{"formula": "amorphous InGaZnO4 cooled from the melt at 3 K/ps", "case": "In atom (bonded to 5 O and 1 H; to 6 O without the defect; 2.13 Å from the defect) at an O vacancy holding one H (charge +1; as H on metal; the missing O was bonded to 3 In; nearest metals In at 2.1 Å, In at 2.1 Å, In at 2.2 Å, Zn at 2.9 Å and Ga at 3.4 Å)", "xc": "r²SCAN", "remark": "such values missed their lab check, which had only other elements; a learned potential made the glass", "C_Q(¹¹⁵In) [MHz]": 143, "electric field gradient asymmetry parameter": 0.36}